Computed values

amorphous InGaO_x (In/Ga = 3/1), O atom (bonded to 2 In and 1 Ga; 3.67 Å from the defect) at interstitial H (charge -1; as a hydroxyl; nearest metals Ga at 2.4 Å, Ga at 2.5 Å, In at 2.7 Å, Ga at 2.8 Å and In at 3.0 Å) by DFT-r2SCAN (remark: such values missed their lab check; a learned potential made the glass; it may ionize in a larger cell; metals trap two of the electrons, and in HSE06 such forms are almost never as stable as charge +1; includes a lasting rearrangement of the glass) => nuclear quadrupole coupling constant C_Q of ¹⁷O 4.39 MHz, η_Q 0.70
3-atom antimony nucleus on the clean α-Al2O3(0001) surface, most stable cluster geometry obtained, surface reaction not included by r²SCAN+rVV10 (remark: this method missed its lab check; the flat form isn't level) => cluster binding energy per atom vs. separated adatoms on the surface (positive = bound) 1.28 eV, dissociation energy for loss of one atom as an isolated adatom 1.82 eV, per-atom atomisation energy of the adsorbed cluster into gas-phase atoms, leaving the clean slab 2.38 eV